Computed values

| compound | space group | theory | reflection dip wavelength λ$_{dip}$ [nm] | reflectance at the dip [%] |
|---|---|---|---|---|
| Y$_{2}$Pd$_{3}$CuAl$_{4}$ | #115 | r2SCAN | 400 | 25 |
| AgNbS$_{2}$ | #194 | r2SCAN | 490 | 25 |
| Y$_{4}$RuRh | #141 | r2SCAN | 540 | 42 |
| Ba$_{2}$Ni$_{2}$Ag | #71 | r2SCAN | 600 | 49 |
| Ca$_{5}$AgIn$_{4}$ | #123 | r2SCAN | 500 | 51 |
| Ni$_{2}$ZnAl | #225 | r2SCAN | 400 | 24 |
| CaPt$_{2}$Al | #194 | r2SCAN | 520 | 45 |
| Y$_{3}$Ni$_{2}$Al$_{6}$ | #229 | r2SCAN | 550 | 50 |
| TaMo$_{2}$ | #139 | r2SCAN | 530 | 54 |
| Sr2Mg4Au3Zn | P-4m2 | r2SCAN | 670 | 73 |
| KLa$_{4}$Te$_{5}$ | #71 | r2SCAN+rVV10 | 560 | 14 |
| Sc4Rh2PtZn | R-3m | r2SCAN | 460 | 29 |
| SrSc$_{4}$S$_{6}$ | #63 | r2SCAN | 680 | 9 |
| CaAgAu$_{2}$Zn$_{2}$ | #164 | r2SCAN | 720 | 70 |
| Sr$_{2}$In$_{3}$Bi$_{2}$ | #12 | r2SCAN+rVV10 | 520 | 53 |
| LaCuON | P4/nmm | r2SCAN | 610 | 18 |